monoclinic Na₂InScSeS₃ (Pm) | MACE-MPA-0 (machine-learned potential) | bulk modulus: 45 GPa
tetragonal MgLi₂SiTe₄ (I4̄2m) | PET-OMat-S (machine-learned potential) | bulk modulus: 27 GPa